Simulation summary

Formula & Symmetry & Case & Method & Remark & Result \\
\hline
SiO2 & Pccn & +3% biaxial strain in the (100) plane, other dimensions held & PBEsol & - & hole effective mass (harmonic mean over directions) 2.676 mₑ; E(ε) − E(0) 19.73 meV/atom; mean in-plane stress σ$_{∥}$ (positive = tensile) 7.550 GPa \\
ordered W$_{0.75}$Mo$_{0.25}$O$_{3}$ & Amm2 & +2.4% [010] uniaxial strain & PBE & doubtful & hole effective mass (harmonic mean over directions) 1.692 mₑ \\
AlBN$_{2}$ & P$\bar{6}$m2 & under 4 GPa & rVV10 & doubtful & hole effective mass (harmonic mean over directions) 1.869 mₑ \\
ordered SnS$_{0.5}$Se$_{1.5}$ & P$\bar{3}$m1 & - & LDA & - & hole effective mass (harmonic mean over directions) 0.539 mₑ \\